vacancy-compensated Tm-doped ZrO2 in the antipolar Pbca structure, 12.5% Tm on cation sites, 3.12% V_O on O sites (zero external stress, random alloy modelled by one Zr28Tm4O62 SQS) was studied in r2SCAN+rVV10, where its average Bader charge per Tm atom equals 2.21 e, its average Bader charge per Zr atom equals 2.68 e and its average Bader charge per O atom equals -1.35 e.
Within r2SCAN+rVV10, vacancy-compensated Tm-doped Hf0.5Zr0.5O2 in the antipolar Pbca structure, 18.8% Tm on cation sites, 4.69% V_O on O sites (zero external stress, random alloy modelled by one Hf13Zr13Tm6O61 SQS) (remark: a more distorted form of the stress-free antipolar phase is lower) is found to have an average Bader charge per Tm atom of 2.21 e, an average Bader charge per Hf atom of 2.72 e, an average Bader charge per Zr atom of 2.68 e and an average Bader charge per O atom of -1.37 e.